Simulation summary

InGaZnO4 in the amorphous phase, O atom (bonded to 1 In, 1 Ga and 1 Zn; 3.04 Å from the defect) at an O vacancy (charge +2; the missing O was bonded to 2 In and 1 Ga; nearest metals In at 2.3 Å, In at 2.5 Å, Ga at 3.0 Å, In at 3.2 Å and Ga at 3.4 Å) by LAK on r2SCAN geometries (remark: such values missed their lab check; a learned potential made the glass) -> ¹⁷O quadrupolar coupling constant C_Q 4.64 MHz
amorphous In-Zn oxide (In:Zn = 2:1), O atom (bonded to 2 In and 1 Zn; 3.87 Å from the defect) at an O vacancy (charge 0; the missing O was bonded to 3 In; nearest metals In at 1.7 Å, In at 1.8 Å, In at 2.8 Å, In at 3.3 Å and In at 3.7 Å) by LAK on r2SCAN geometries (remark: such values missed their lab check; a learned potential made the glass) -> ¹⁷O quadrupolar coupling constant C_Q 4.54 MHz
a-InGaZnO (In:Ga:Zn = 2:1:1), O atom (bonded to 3 In; 3.13 Å from the defect) at an O vacancy (charge +2; the missing O was bonded to 3 In and 1 Zn; nearest metals Zn at 2.1 Å, In at 2.2 Å, In at 2.8 Å, In at 2.9 Å and Ga at 3.1 Å) by r²SCAN (remark: such values missed their lab check; a learned potential made the glass; includes a lasting rearrangement of the glass) -> ¹⁷O quadrupolar coupling constant C_Q 4.09 MHz, quadrupolar asymmetry parameter ηQ 0.76
a-InGaO (In:Ga = 2:1), O atom (bonded to 2 In and 1 Ga; to 3 In and 1 Ga without the defect; 1.78 Å from the defect) at interstitial H (charge +1; as a hydroxyl; nearest metals Ga at 2.5 Å, Ga at 2.6 Å, Ga at 2.6 Å, In at 2.8 Å and In at 2.9 Å) by r²SCAN (remark: such values missed their lab check; a learned potential made the glass) -> ¹⁷O quadrupolar coupling constant C_Q -2.46 MHz, quadrupolar asymmetry parameter ηQ 0.43
a-InGaZnO (In:Ga:Zn = 1:1:2), O atom (bonded to 1 In, 1 Ga and 1 Zn; 3.39 Å from the defect) at interstitial H (charge +1; as a hydroxyl; nearest metals In at 2.5 Å, In at 2.6 Å, Zn at 2.7 Å, In at 2.8 Å and Zn at 2.8 Å) by r²SCAN (remark: such values missed their lab check; a learned potential made the glass) -> ¹⁷O quadrupolar coupling constant C_Q 4.07 MHz, quadrupolar asymmetry parameter ηQ 0.63
a-InGaZnO (In:Ga:Zn = 1:1:4), O atom (neighbours Zn at 1.94 Å (which has 5 O), Zn at 2.02 Å (4 O), In at 2.08 Å (5 O), Zn at 2.19 Å (4 O); 2.21 Å from the defect) at an O vacancy holding one H (charge -1; as H on metal; the missing O was bonded to 1 In and 3 Zn; nearest metals Ga at 1.5 Å, In at 1.8 Å, Zn at 2.5 Å, Zn at 2.6 Å and Zn at 3.3 Å) by LAK on r2SCAN geometries (remark: such values missed their lab check; a learned potential made the glass; metals trap two of the electrons, and in HSE06 such forms are almost never as stable as charge +1) -> ¹⁷O quadrupolar coupling constant C_Q 3.43 MHz, quadrupolar asymmetry parameter ηQ 0.34
a-InGaZnO (In:Ga:Zn = 1:3:2), O atom (bonded to 2 Ga and 1 Zn; 3.40 Å from the defect) at an O vacancy (charge 0; the missing O was bonded to 3 Ga; nearest metals Ga at 1.4 Å, Ga at 1.7 Å, Ga at 2.1 Å, Ga at 3.5 Å and Ga at 3.5 Å) by r²SCAN (remark: such values missed their lab check; a learned potential made the glass) -> ¹⁷O quadrupolar coupling constant C_Q 5.48 MHz, quadrupolar asymmetry parameter ηQ 0.26
amorphous In2O3, O atom (bonded to 3 In; 3.75 Å from the defect) at interstitial H (charge -1; as H on metal; nearest metals In at 1.9 Å, In at 2.0 Å, In at 2.8 Å, In at 2.8 Å and In at 3.1 Å) by LAK on r2SCAN geometries (remark: such values missed their lab check; a learned potential made the glass; usually not the lowest form at this charge; includes a lasting rearrangement of the glass) -> ¹⁷O quadrupolar coupling constant C_Q 4.80 MHz
a-InGaZnO (In:Ga:Zn = 2:2:1), O atom (bonded to 1 In, 1 Ga and 1 Zn; 3.85 Å from the defect) at interstitial H (charge +1; as a hydroxyl; nearest metals In at 2.3 Å, In at 2.6 Å, In at 2.7 Å, In at 2.7 Å and Ga at 3.0 Å) by HSE06 on r2SCAN geometries (remark: such values missed their lab check; a learned potential made the glass; includes a lasting rearrangement of the glass; the sign means little, as η is near 1) -> ¹⁷O quadrupolar coupling constant C_Q 2.94 MHz
Ga2O3 in the amorphous phase, O atom (bonded to 3 Ga at 1.85 to 1.88 Å), pristine structure from quench run 3 by LAK on r2SCAN geometries (remark: such values missed their lab check; a learned potential made the glass) -> ¹⁷O quadrupolar coupling constant C_Q 5.46 MHz
a-InGaZnO (In:Ga:Zn = 5:1:6), O atom (bonded to 1 In and 3 Zn; 2.94 Å from the defect) at an O vacancy holding one H (charge -1; as H on metal; the missing O was bonded to 2 In and 2 Zn; nearest metals Zn at 1.8 Å, In at 2.0 Å, Zn at 2.3 Å, In at 2.7 Å and In at 3.7 Å) by LAK on r2SCAN geometries (remark: such values missed their lab check; a learned potential made the glass; it may ionize in a larger cell; metals trap two of the electrons, and in HSE06 such forms are almost never as stable as charge +1) -> ¹⁷O quadrupolar coupling constant C_Q -1.91 MHz
amorphous In-Zn oxide (In:Zn = 1:3), O atom (bonded to 3 In and 1 Zn; 2.95 Å from the defect) at an O vacancy holding two H (charge +2; as one H on metal and a hydroxyl; the missing O was bonded to 3 In and 1 Zn; nearest metals Zn at 2.1 Å, In at 2.1 Å, In at 2.2 Å, In at 2.7 Å and Zn at 2.8 Å) by HSE06 on r2SCAN geometries (remark: such values missed their lab check; a learned potential made the glass) -> ¹⁷O quadrupolar coupling constant C_Q -4.31 MHz
a-InGaZnO (In:Ga:Zn = 5:1:3), O atom (bonded to 3 In and 1 Zn; 3.53 Å from the defect) at an O vacancy (charge +2; the missing O was bonded to 2 In and 1 Zn; nearest metals Zn at 2.2 Å, In at 2.3 Å, In at 2.7 Å, Zn at 3.2 Å and In at 3.3 Å) by r²SCAN (remark: such values missed their lab check; a learned potential made the glass) -> ¹⁷O quadrupolar coupling constant C_Q -1.23 MHz, quadrupolar asymmetry parameter ηQ 0.79
amorphous In-Ga-Zn oxide (In:Ga:Zn = 3:1:2), O atom (bonded to 3 In and 1 Ga at 1.90 to 2.33 Å), defect-free, quenched sample 5 by LAK on r2SCAN geometries (remark: such values missed their lab check; a learned potential made the glass) -> ¹⁷O quadrupolar coupling constant C_Q -1.88 MHz
a-InGaZnO (In:Ga:Zn = 1:3:6), O atom (bonded to 1 In, 1 Ga and 2 Zn; 2.99 Å from the defect) at an O vacancy holding two H (charge +2; as one H on metal and a hydroxyl; the missing O was bonded to 1 In, 1 Ga and 2 Zn; nearest metals Ga at 1.9 Å, Zn at 2.0 Å, Zn at 2.2 Å, In at 3.1 Å and Ga at 3.5 Å) by LAK on r2SCAN geometries (remark: such values missed their lab check; a learned potential made the glass) -> ¹⁷O quadrupolar coupling constant C_Q -2.11 MHz
a-InGaZnO (In:Ga:Zn = 10:1:1), O atom (bonded to 4 In; 3.28 Å from the defect) at interstitial H (charge +1; as a hydroxyl; nearest metals In at 2.5 Å, In at 2.7 Å, Ga at 2.7 Å, In at 2.8 Å and In at 2.9 Å) by r²SCAN (remark: such values missed their lab check; a learned potential made the glass; includes a lasting rearrangement of the glass; the sign means little, as η is near 1) -> ¹⁷O quadrupolar coupling constant C_Q -1.66 MHz, quadrupolar asymmetry parameter ηQ 1